Calculated properties

ordered YScAl0.5In0.5N3 (C2, monoclinic) | PBE | electron effective mass 0.41 electron masses
In6Se5S (Cm), sheet, 1 layer | PBE+D3(BJ) (remark: doubtful) | ionization energy 6.0 eV
ordered SnPbSe0.5S1.5 (P4/mmm, tetragonal) | LDA | formation energy -0.5 eV per atom
InGaZnO4 (R3m, rhombohedral) | PBE | formation energy -1.6 eV per atom
Zr3Au4Pb2 (P-62m) | PBE (remark: doubtful: it includes the strain energy of another functional's geometry) | formation energy -0.2 eV per atom
2H-NbS2, atomically thin sheet, 2 layers | rev-vdW-DF2 | cleavage energy 0.5 J/m²
Pt2NiCuAl4 (C2, monoclinic) | PBE | lattice constant a 5.963 Å | lattice constant b 11.81 Å | lattice constant c 3.129 Å
W6C5 (C2/m, monoclinic), (010) surface, 4.6 Å film | PET-MAD-S 1.6 (machine-learned potential) | surface energy 3.0 J/m²
ordered AlAs0.5Sb0.5 (P3m1, trigonal), neutral Sb vacancy (V_{Sb}), 36-atom cell, from the pure elements | MACE-MPA-0 (machine-learned potential) | formation energy 2.5 eV
InGa5As5Sb (P3m1, trigonal), neutral Sb antisite on the Ga site (Sb_{Ga}) (site 5 of 5), 36-atom cell | r²SCAN | mean outward shift of the defect site's first shell of neighbours 0.273 Å | largest shift of a host atom 0.306 Å
In5P3As2 (I-4m2) | SevenNet-0 (machine-learned potential) | lowest optical phonon at the zone centre (negative if imaginary) 42.03 cm⁻¹
MgGeO3 (Cm, monoclinic) | PBEsol | formation energy -2.0 eV per atom; vs lab value: MgGeO3 (phase not stated): formation enthalpy -1208.3 kJ/mol (298 K)
ordered GeSe0.25S0.75 (R3m, rhombohedral) | rev-vdW-DF2 | volume 21 Å³ per atom
L12 Pt3Zn, Ir replacing Pt (Ir_{Pt}), 1 in 24 | PBEsol | density of states within about 0.4 eV of the Fermi level 0.753 states/eV per atom
EuZn2P2 (P-3m1, trigonal), (11-20) surface, 6.0 Å film | PBEsol | largest spin moment on one atom 6.758 μB
R8 Si, Ge on a lattice site (Ge_{Si}) (site 2 of 2), 1 in 32 | PBE | lattice constant a 9.482 Å | lattice constant c 5.670 Å | mean distance from the doped site to its 4 nearest neighbours 2.453 Å | change in volume per atom 0.535 %